First-principles data

1. amorphous SiO<sub>2</sub> with an areal OH density of 4.1 groups/nm², reaction O-H* + (O)2InMe* → (O)3In* + CH4 (later ligand exchange; following O-H* + InMe3 → O-InMe2* + CH4 and then O-H* + O-InMe2* → (O)2InMe* + CH4; the grafted In is bonded to two O of the surface), in-plane supercell area 1.45 nm²: RPBE//r2SCAN+rVV10 (remark: not checked against measurements; may be largely strain; one patch of a glass that a learned potential made) ΔE to the non-interacting products (reaction energy) 0.53 eV
2. 3C-SiC [F-43m], interstitial As: r2SCAN with HSE06 band edges (remark: a lower state may be missing; the guest may have taken a host atom's site) (+/2+) defect level above the top of the valence band 1.23 eV, (+/2+) defect level below the bottom of the conduction band 0.99 eV
3. InGaZnO<sub>4</sub> (amorphous), O atom (bonded to 1 In and 3 Zn; 2.53 Å from the defect) at interstitial H (charge +1; as a hydroxyl; nearest metals Zn at 2.4 Å, Zn at 2.5 Å, Zn at 2.5 Å, In at 2.7 Å and Ga at 2.9 Å): LAK on r2SCAN geometries (remark: such values missed their lab check; a learned potential made the glass) ¹⁷O quadrupole coupling constant (C_Q) 2.63 MHz
4. aqueous-phase Si–H hydrolysis of SiF<sub>3</sub>-H by H2O, in neat water with 3 additional explicit waters, associative route: r2SCAN-D4/SMD//B3LYP-D4 (remark: this method missed its lab check; the change with temperature is unreliable) log₁₀(k<sub>TST</sub>/s⁻¹) per bond (pure H₂O, 80 °C) 5.6, log₁₀(k<sub>TST</sub>/s⁻¹) per bond (pure H₂O, 160 °C) 5.5
5. L12-Al<sub>3</sub>Sc(111)/O (15 nm⁻²)/L12-Al<sub>3</sub>Sc(111) stack, order bottom → top, close-packed rows parallel, leads in twin relation: DFT (r2SCAN) (remark: an idealized interface; a lower structure may exist) min. O-Al interatomic distance, d<sub>min</sub> 1.84 Å, min. O-Sc interatomic distance, d<sub>min</sub> 2.04 Å
6. unsupported (011) nanosheet comprising 12 cationic layers of orthorhombic Pca21-HfO<sub>2</sub>, P<sub>s</sub> along c, 1×2 surface mesh, O²⁻ added to and removed from the positive and negative faces respectively, 1 each per 74 Å² cell: r2SCAN+rVV10 (remark: the same calculation in HSE06 missed its lab check; the k-mesh can miss a band edge) bulk-referenced ionization potential of the positively polarized surface 6.45 eV, bulk-referenced IP on the negative side of the polarization 6.47 eV
7. gaseous BMe(NMe2)2: PBE0-D3(BJ) μ 0.63 D, E(HOMO) -5.77 eV, calculated E<sub>gap</sub> (HOMO-LUMO) 5.55 eV, zero point energy 545.9 kJ/mol, standard molar entropy at 298 K 422 J/(mol K), strongest IR band position (harmonic) 2989 cm-1
8. an adlayer of atomic O on N-terminated ε-TaN(10-11), 1.12 nm² cell: optB88-vdW//rev-vdW-DF2 (remark: not checked against measurements; the surface itself rearranges) E<sub>form</sub> per adsorbate (mean, 7.1 nm⁻², O<sub>2</sub>(g) reference) -4.09 eV, E<sub>form</sub> per adsorbate (mean, 10.7 nm⁻², O<sub>2</sub>(g) reference) -3.69 eV
9. complexation equilibrium [Ni(H<sub>2</sub>O)<sub>6</sub>]²⁺ + C<sub>2</sub>F<sub>3</sub>O<sub>2</sub>⁻ ⇌ [Ni(C<sub>2</sub>F<sub>3</sub>O<sub>2</sub>)(H<sub>2</sub>O)<sub>5</sub>]⁺ + H<sub>2</sub>O in water, ligand, in any protonation state: trifluoroacetate: ωB97M-V/C-PCM//B3LYP-D4 with no outer waters (remark: the same calculation in ωB97M-V/SMD missed its lab check) log K for binding at 25 °C 6.8
10. the transition state of the gas-phase oxidative addition Mo(CO)5 + H2O → MoH(OH)(CO)5, singlet path: ωB97X-D3(BJ) magnitude of the imaginary wavenumber 1105 cm-1, C–H bond length (additional bond between the reactants) 1.69 Å, Mayer bond order for the additional inter-reactant C-H bond 0.20, net Hirshfeld charge on the first reactant moiety 0.21 e
11. adsorbed SiClF<sub>2</sub> on silicon-terminated MoSi<sub>2</sub>(10-11) (hexagonal polymorph): rev-vdW-DF2 (remark: some starts fell apart, so it may be short-lived) q<sub>Bader</sub>(ads) -0.39 e, Δφ on adsorption at 1.07 nm² per adsorbate 0.62 eV, highest harmonic vibrational frequency of the adsorbate 825 cm-1
12. scission of the Si-N bond of SiF<sub>3</sub>-NHSiH<sub>3</sub> (a Si3N4 model cluster) by HF<sub>2</sub>⁻ in aqueous solution, 3 added explicit waters, c(etchant) = 1 mol/L, along the associative path: ωB97M-V/C-PCM//B3LYP-D4 (remark: this method missed its lab check; the change with temperature is unreliable; ωB97M-V's Si-N barriers are far below those from measured etch rates) log10 of the Eyring rate constant per bond (s⁻¹) at 80 °C and 1 M etchant 7.0
13. amorphous In-Ga-Zn oxide (In:Ga:Zn = 1:3:2), O atom (bonded to 3 Ga; to 2 Ga and 1 Zn without the defect; 2.39 Å from the defect) at an O vacancy holding two H (charge 0; as two H on metals; the missing O was bonded to 1 Ga and 3 Zn; nearest metals Ga at 1.8 Å, Zn at 2.0 Å, Zn at 2.2 Å, Zn at 2.2 Å and Ga at 3.0 Å): DFT (r2SCAN) (remark: such values missed their lab check; a learned potential made the glass) ¹⁷O quadrupole coupling constant (C_Q) 5.68 MHz, quadrupolar asymmetry 0.57
14. bare Rh(111), C atom (bonded to 2 H and O, and to Rh of the surface) of intact adsorbed HCHO, coverage 1.01 per nm²: PBEsol ΔSCF on r2SCAN+rVV10 geometries (remark: not checked against measurements) C 1s core-level shift with respect to gaseous HCHO (its C bound to 2 H and O) after addition of the adsorbate-free surface work function -4.85 eV
15. splitting of surface-bound SiH<sub>3</sub>N(CH<sub>3</sub>)<sub>2</sub> into surface-bound N(CH<sub>3</sub>)<sub>2</sub> and SiH<sub>3</sub> on the Si-terminated (210) face of TiSi (b shortest, a longest): optB88-vdW//rev-vdW-DF2 (remark: the same calculation in rev-vdW-DF2 missed its lab check) intrinsic activation energy of the surface step, from the adsorbed reactant 0.56 eV, E<sub>TS</sub> relative to the gas-phase reactant -1.04 eV
16. the gas-phase dissociative electron attachment e⁻ + Ru(O2CH) → Ru + O2CH⁻: B2GP-PLYP-D3(BJ)//ωB97X-D3(BJ) (remark: not checked against measurements; an atom's spin-orbit lowering may be too small) thermochemical reaction threshold ΔE(0 K) 0.28 eV
17. abstraction reaction ZrF<sub>4</sub> + SiH<sub>3</sub> → ZrF<sub>3</sub> + SiH<sub>3</sub>F in the gas phase: ωB97M-V//ωB97X-D3(BJ) (remark: this method missed its lab check on activation energies) enthalpy barrier at 298 K with respect to the free reactants on the doublet potential energy surface 34.4 kJ/mol
18. AlHCl(ads) → AlCl(ads) + H(ads) on Al-terminated θ-phase CuAl<sub>2</sub>(001): harmonic transition-state theory on optB88-vdW//rev-vdW-DF2 (remark: the same calculation in rev-vdW-DF2 missed its lab check on barriers) log10 of the forward rate constant in s⁻¹ at 200 °C 6.4, log10 of the forward rate constant in s⁻¹ at 300 °C 7.6, log10 of the forward rate constant in s⁻¹ at 400 °C 8.4, 300 °C reverse rate constant per site at unit coverages, log10(k/s⁻¹) 10.5
19. wurtzite GaN, Si<sub>Ga</sub>–Va<sub>Ga</sub>, charge +1, spin 3/2, about C1 symmetry, nucleus: Si with 4 N at 1.71 to 1.81 Å, part of the defect, 5.15 Å from the atom with the most spin: DD-PBE0 on HSE06 geometries (remark: a state with opposed spins is lower; the ground state is unsure) N↑ − N↓ in the atom's Voronoi cell 0.000 electrons
20. wurtzite Al0.75Sc0.25N with In on 2.08% of the cation sites, stress-free, one quasi-random Al35Sc12InN48 cell: DFT (r2SCAN) longitudinal wave velocity along the c axis at constant electric displacement 9.25 km s⁻¹
21. isolated B⁰–Lu⁰ atom pair, lowest-energy spin-unrestricted solution found: scalar-relativistic r2SCAN ⟨S²⟩ at 1.6 Å 0.00, ⟨S²⟩ at 1.8 Å 6.01, ⟨S²⟩ at 2 Å 2.77
22. bixbyite (Ia-3) In<sub>2</sub>O<sub>3</sub> with a hydroxylated (111) face carrying bridging OH at an areal density of 3.4 nm⁻², surface O atom (bonded to 3 In, and to Hf of the adsorbate; 0.6 Å below the adsorbate-free surface's top heavy atom) beside the adsorbed product of the step O-H* + Hf(NEtMe)4 → O-Hf(NEtMe)3* + HNEtMe, adsorbate coverage of 0.56 per nm²: r2SCAN+rVV10 (remark: the product may have lower forms) shortest O-In bond distance 2.10 Å, largest bond length d(O–In) 2.33 Å, O–Hf bond length to the adsorbate 2.24 Å
23. magnesium-doped HfO<sub>2</sub>, antipolar orthorhombic phase (Pbca), 3.12% of cation sites doped, 1.56% of oxygen sites vacant as compensation, in-plane lattice fixed to the polar phase's (111) plane at 0% biaxial strain, most stable orientation of this phase, one Hf<sub>31</sub>MgO<sub>63</sub> special quasirandom structure: r2SCAN+rVV10 Q<sub>Bader</sub>(Mg), mean 1.77 e, Q<sub>Bader</sub>(Hf), mean 2.73 e, Q<sub>Bader</sub>(O), mean -1.37 e
24. scandium silicide ScSi [Cmcm], Si–vacancy pair on the Sc sublattice: RPBE (remark: the same calculation in r2SCAN missed its lab check on diffusion in compounds; its lowest form is 2 × Sc vacancy plus Si interstitial) effective energy of formation of the defect at 300 °C, stoichiometric crystal 4.40 eV
25. reaction 8 AlH3(N(CH3)3)(g) + TaBr5(g) → Al3Ta(s) + 5 AlH2Br(g) + 8 N(CH3)3(g) + 7 H2(g): optB88-vdW//rev-vdW-DF2 (remark: this method missed its lab check, putting depositions too far uphill) ΔE<sub>rxn</sub> (electronic) 2.94 eV, ΔG at 200 °C with each gas at 1 bar -4.77 eV, ΔG at 300 °C with each gas at 1 bar -6.22 eV, ΔG at 400 °C with each gas at 1 bar -7.68 eV
26. Si dangling bond (backed by three Si) near the interface of HfO2/SiO2 on Si(001) (model 2), 0.8 Å deep in Si, interface 1, top SiO<sub>2</sub>/Si(001) interface: TASK (remark: one site in one model; the same calculation in HSE06 failed its lab check) 0/-1 CTL with respect to the VBM of Si 0.56 eV
27. ZrCp2Cl2 adsorbed on bare Cu(111), associative (non-dissociative) adsorption at 1.14 nm⁻²: vdW-DF2 (remark: the same calculation in r2SCAN+rVV10 missed its lab check) ΔE<sub>ads</sub> (negative means binding) -0.59 eV
28. Ru(0001) (clean surface), reaction [C7H5O]* + HfCl4 → Cl* + [C7H5O]HfCl3* at a full inhibitor layer of benzaldehyde (bound by benzaldehyde → C7H5O* + ½ H2; 2.5 per nm²), in-plane cell area 1.57 nm²: r2SCAN+rVV10 (remark: an unconfirmed saddle) Bader partial charge on the reacting Ru atom in the transition-state structure 0.10 e, Bader partial charge on the reacting O atom in the transition-state structure -1.24 e, Bader partial charge on the reacting Hf atom in the transition-state structure 2.47 e, Bader partial charge on the reacting Cl atom in the transition-state structure -0.65 e
29. N on O's site in amorphous Ga-Zn oxide (Ga:Zn = 1:5), at an O site originally bonded to Zn at 1.93 Å, Zn at 1.95 Å, Zn at 1.95 Å, Zn at 2.02 Å: HSE06 (relaxed in HSE06) (remark: a learned potential made the glass; not checked against measurements, and a related check on crystals missed; one site in one model) effective U parameter (correlation energy) 0.33 eV
30. 7 at.% F-doped silica glass (SiOF) modeled as Si<sub>36</sub>F<sub>8</sub>O<sub>68</sub>, one HCl molecule, min.-energy site, 1 cell, d(center–nearest atom) = 3.09 Å in pristine glass, min. contact d(H···O) = 2.14 Å: rev-vdW-DF2 on r2SCAN+rVV10 geometries (remark: not checked against measurements; the glass is a bond-switching model) E(host + dissolved gas) − E(host) − E(free gas) -0.33 eV
31. Au<sub>3</sub>Cd intermetallic [Pm-3m], structure optimized with r2SCAN: HSE06 + Boltzmann transport with a constant mean free path (remark: not checked against measurements) orbital magnetoresistance with the field perpendicular to the current (three-axis average, field × mean free path = 100 T nm) 2.3 %, orbital magnetoresistance with the field perpendicular to the current (three-axis average, field × mean free path = 1000 T nm) 42 %, longitudinal orbital MR (three-axis average, field × mean free path = 100 T nm) 1.2 %, longitudinal orbital MR (three-axis average, field × mean free path = 1000 T nm) 17 %
32. InP (F-43m) with Cd on 6.25% of the In sites (1.2×10²¹ cm⁻³), periodic array of neutral dopants, at the undoped r2SCAN+rVV10 lattice: DFT (r2SCAN) (remark: not checked against measurements) SOC-induced change in E<sub>VBM</sub> − E<sub>F</sub> (undoped host, rigid-band approximation, same hole concentration) 0.029 eV